Simulation summary

We ran r²SCAN on ZnSe (P63/mmc) and found that its N(E) within ~0.2 eV of E_F is 0.077 states/eV per atom and its E − E_ZB is 334.7 meV per atom.
When Zr2V2C3Si (No. 44) is calculated with r²SCAN+SOC, the N(E) within ~0.2 eV of E_F is 0.433 states/eV per atom.
When Lu3RhNi2 (No. 123) (in the unit cell of Sc3RhNi2) is calculated with r²SCAN+rVV10, the N(E) within ~0.2 eV of E_F is 0.507 states/eV per atom.
When MoTeS4 (P2/m) (+3% biaxial strain in the (100) plane) is calculated with r²SCAN+rVV10, the N(E) within ~0.2 eV of E_F is 0.181 states/eV per atom, the spin polarization ratio near the Fermi energy is 99.91 %, the largest on-site spin moment is 1.773 μ_B, the energy difference ΔE with respect to the unstrained lattice is 19.84 meV per atom and the average in-plane stress (tensile positive) is 4.502 GPa.